{"formula": "orthorhombic Al2RhTh", "sg": "Cmcm, no. 63", "xc": "DFT-r2SCAN", "magnetic moment per atom [μB/atom]": 0.00}
{"formula": "orthorhombic AuLiNa2O2", "sg": "Fmmm, no. 69", "xc": "DFT-r2SCAN", "magnetic moment per atom [μB/atom]": 0.00}